Calculated properties

## Pd9Ge2Si2Te4 in Cm, (001) surface, slab: large
the study of adsorption in BEEF-vdW (on RPBE's structures) results
spread of the adsorption energy of H over BEEF-vdW's ensemble: 0.09 eV
spread of the adsorption energy of S over BEEF-vdW's ensemble: 0.12 eV
spread of the adsorption energy of H less that of S over BEEF-vdW's ensemble: 0.12 eV